formula & symmetry & system & functional & remark & result & experimental value \\
\hline
AlN & P6₃mc & ordered alloy with S substituting for 1 of 8 N atoms, wurtzite phase, neutral Al₈N₇S cell with P3m1 symmetry, sheared on the (101̄0) plane in the [1̄21̄0] direction, all other stresses relaxed to zero & HSE06 on r2SCAN geometries & not checked against measurements; earlier instabilities weren't tested & theoretical shear strength estimated at the r2SCAN peak-stress strain 17.2 GPa & - \\
wurtzite-structure AlN with 8.33% of its cation sites occupied by Sc & - & (0001) film, +1% biaxial strain, one Al₄₄Sc₄N₄₈ SQS, single-domain & r2SCAN+rVV10 & not checked against measurements & e33 piezoelectric coefficient 1.99 C m⁻²; e31 piezoelectric coefficient -0.60 C m⁻²; e15 piezoelectric coefficient -0.23 C m⁻²; e31,f piezoelectric coefficient of a substrate-clamped film -1.36 C m⁻² & - \\
the gas-phase reaction CH2CCO → CH2C + CO & - & - & optB88-vdW//PBE0-D3(BJ) & not checked against measurements & ΔH_298K of reaction 224.4 kJ/mol & - \\
t-ZrO₂ (110) slab in vacuum (P42/nmc, 2 cation layers) & - & indices w.r.t. 3.6×3.6×5.2 Å cell, O swapped for 2 F on both sides, 2× per side per 26 Å² & LDA on r2SCAN+rVV10 geometries & not checked against measurements & bulk energy difference ΔE, parent phase minus monoclinic (P21/c) phase 54.7 meV per cation & - \\
CH₃CCH₃(ads) → CH₃CCH₂(ads) + H(ads) on CoSi(100) with mixed Co/Si termination & - & - & optB88-vdW//rev-vdW-DF2 & not checked against measurements & ΔE_rxn (species adsorbed separately) -0.14 eV & - \\
non-crystalline Ga-Zn oxide of metal composition Ga:Zn = 2:1 & - & Ga atom (neighbours O at 1.85, 1.88, 1.89 and 1.96 Å; H at 1.88 and 2.13 Å; nearest metal Ga at 2.98 Å; 1.88 Å from the defect) at an O vacancy holding two H (charge +1; as two H on metals; the missing O was bonded to 2 Ga and 1 Zn; nearest metals Zn at 1.8 Å, Ga at 1.9 Å, Ga at 2.2 Å, Ga at 3.0 Å and Ga at 3.3 Å) & LAK on r2SCAN geometries & a learned potential made the glass; the structure isn't a minimum in HSE06; the isotropic part lacks core polarization; this form is never the stable one in HSE06 & isotropic average Tr(A)/3 of the ⁶⁹Ga hyperfine tensor -47.3 MHz; principal hyperfine parameter Aii(⁶⁹Ga), smallest by absolute value -31.1 MHz; intermediate-magnitude principal value of the ⁶⁹Ga hyperfine tensor -55.2 MHz; largest-magnitude principal value of the ⁶⁹Ga hyperfine tensor -55.4 MHz & - \\
isolated neutral Rb–Bi diatomic system & - & lowest-energy state found, classical scattering from the repulsive branch, as a function of c.m. collision energy & scalar-relativistic r2SCAN & not checked against measurements & σMT(E = 100 eV) 5.89 Å²; σMT(E = 300 eV) 3.66 Å²; σMT(E = 1000 eV) 2.05 Å²; σMT(E = 3000 eV) 1.11 Å² & - \\
non-crystalline In-Zn oxide of metal composition In:Zn = 1:1 & - & O atom (bonded to 3 In and 1 Zn; 3.14 Å from the defect) at interstitial H (charge -1; as a hydroxyl; nearest metals In at 2.6 Å, In at 2.6 Å, Zn at 2.7 Å, In at 2.7 Å and Zn at 2.7 Å) & r²SCAN & not checked against measurements; a learned potential made the glass; the structure isn't a minimum in HSE06; it may ionize in a larger cell; metals trap two of the electrons, and in HSE06 such forms are almost never as stable as charge +1; includes a lasting rearrangement of the glass; without the cell's charged background, about 0.2 eV higher per unit of positive charge; with the core hole its sign may differ & O 1s XPS binding energy shift (initial-state approximation) referenced to the mean of all O sites in the defect-free film 0.54 eV; initial-state contribution to the O 1s binding energy shift, referenced to the same atom with no defect present 0.24 eV & - \\
W & Im3̄m & Ti solute substituting for W at the 71° mixed dislocation with Burgers vector 1/2⟨111⟩, slip vector 1/2⟨111⟩ on (110), line sense along ⟨111⟩, one defect per 8.2 Å of dislocation length & GGA-PBEsol & - & nearest-neighbor distance of Ti in the bulk 2.73 Å; q_Löwdin(Ti), bulk 0.30 e & - \\
amorphous InGaZnO4 (cooled at 270 K/ps) & - & Zn atom (bonded to 5 O; 2.81 Å from the defect) at interstitial H (charge +1; as a hydroxyl; nearest metals Zn at 2.4 Å, Zn at 2.5 Å, Ga at 2.6 Å, In at 2.8 Å and Zn at 2.8 Å) & HSE06 on r2SCAN geometries & such values missed their lab check; a learned potential made the glass; includes a lasting rearrangement of the glass & C_Q (e²qQ/h) of ⁶⁷Zn 13.7 MHz & - \\
reaction Mo((CH3)3CN)2* → Mo(CH3C(CH2)(CH3)N)((CH3)3CN)* + H* on Mo(321) & - & - & optB88-vdW//rev-vdW-DF2 & this method puts whole depositions too far uphill & ΔE_rxn (species adsorbed separately) -0.96 eV & - \\
otherwise clean Si (001)-2×1 surface with +1.5% in-plane lattice strain & - & reaction Cl* + H* → HCl(g) (recombinative desorption) at neighbouring atoms of two dimers in one row (Si-Cl and Si-H), 2.44 nm² supercell & HSE06-D3(BJ)//r2SCAN+rVV10 & not checked against measurements & E_rxn to fully separated products 2.73 eV & - \\
W₅Si₃ & I4/mcm & - & optB88-vdW//rev-vdW-DF2 & - & heat of formation -0.07 eV atom⁻¹ & formation enthalpy = -170 kJ/mol, or -0.22 eV/atom \\
Ca3Au4 & R-3 & r2SCAN structure & HSE & - & ballistic conductance per unit area across the (0001) plane 0.331 ×10¹⁵ S/m²; ballistic conductance per unit area across the (101̄0) plane 0.308 ×10¹⁵ S/m²; ballistic conductance per unit area across the (112̄0) plane 0.307 ×10¹⁵ S/m²; ballistic conductance per unit area across the (101̄1) plane 0.331 ×10¹⁵ S/m² & - \\
wurtzite CoO(0001) with 5.7 bridging OH per nm² (a model of cobalt's native oxide) & - & reaction MoOF4 → MoOF3* + F*, 1.40 nm² cell & HSE06-D3(BJ)//r2SCAN+rVV10 & r2SCAN+rVV10 missed its lab check on barriers; a higher saddle may lie on the way; other bonds change too & apparent barrier (transition state vs. separated reactants) -2.08 eV & - \\
WC & P6̄m2 & unsupported nanowire of diameter 1.06 nm with its axis along [0001], made, longitudinal transport at 300 K, one 24-atom W₁₂C₁₂ unit per period, from projections onto atom-centered spheres & r²SCAN & magnetic here, unlike the bulk, perhaps spuriously; functionals differ widely on its moments & ballistic conductance projected onto the under-coordinated atoms, normalised to the total 67.0 % & - \\
Cl on O's site in amorphous In-Ga-Zn oxide (In:Ga:Zn = 1:1:4) & - & charge +1, as a chloride ion, with Cl bonded to Zn at 2.33 Å, Ga at 2.35 Å, Ga at 2.36 Å & r²SCAN & a learned potential made the glass & largest harmonic vibrational wavenumber with only the defect atoms free to move 286 cm-1; Bader charge of that Cl -0.65 e & - \\
tetragonal (P42/nmc) HfO₂ doped with 6.25 at.% Ce (cation basis) & - & epitaxial constraint: polar phase (111), biaxial strain -3%, orientation of lowest energy for this phase, 1 SQS, Hf₃₀Ce₂O₆₄ & GGA-PBEsol & the same calculation in r2SCAN+rVV10 missed its lab check; the tetragonal cell is distorted, and is tetragonal only on average & total energy relative to the ferroelectric orthorhombic (Pca2_1) film -37.9 meV per formula unit & - \\
the reaction SiH2OCH(CH2N(CH3)2)(CH3)* → dmap* + SiH2* on Ni(111) & - & dmap: 1-dimethylamino-2-propoxide & RPBE//rev-vdW-DF2 & - & transition-state energy relative to the adsorbed reactant 1.07 eV & - \\
the reaction Ti(NH)Br3* → TiBr3* + NH* on N/Ti-terminated TiN(100) & - & - & r2SCAN+rVV10//rev-vdW-DF2 & this method puts whole depositions too far uphill & ΔE_rxn (species adsorbed separately) 1.97 eV & - \\
(2×2)-O_fcc/Ir(111) at θ_O = 0.25 & - & O atom (bonded to C and Mo) of intact adsorbed Mo(CO)6, θ = 0.98 nm⁻² & r2SCAN+rVV10 & partly dissociated, with a bond stretched by over 18%; at best metastable, as a reacted form is lower; a bond of the surface opens & length of the O–C bond 1.18 Å; length of the O–Mo bond 2.37 Å; height above the topmost non-hydrogen atom of the adsorbate-free surface 1.9 Å & - \\
substitutional Ga at the Zr site 4.3 Å below the Si-terminated ZrSi₂(021) surface & - & axes c < a < b & rev-vdW-DF2 & - & Ga height above the topmost atoms of the clean surface -4.04 Å; distance of Ga from the ideal lattice position 0.71 Å; distance from the gallium atom to its nearest silicon neighbor 2.45 Å; Bader effective charge of Ga 0.22 e; maximum host-atom displacement 0.33 Å & - \\
organosilicate glass (SiCOH) with CH2 as a quarter of its bridges (modelled as Si32C16O48H32) & - & reaction Si-C + H2O → Si-OH + H-C of one molecule with one Si-C bond, at one 1.86 Å bond picked as typical, with the attacked Si bonded to 3 O and 1 C, and the leaving C to 2 H and 2 Si at angles of 106°, 109° and 117° to the bond, with the molecule beside it, before it reacts & r2SCAN+rVV10 & the glass is a bond-switching model & distance between the attacked Si and the leaving C 1.85 Å; Si(attacked)–O(molecule) distance 3.56 Å; O–H distance (O from the molecule, H the transferred atom) 0.97 Å; distance of the transferred hydrogen atom from the leaving carbon atom 3.85 Å & - \\
gaseous Ru(CO)3(thf) & - & name: tricarbonyl(tetrahydrofuran)ruthenium & ωB97M-V//ωB97X-D3(BJ) & - & E(cation, optimized) − E(cation, neutral geometry) -1.01 eV; energy of the optimised anion relative to the vertically formed anion -0.38 eV & - \\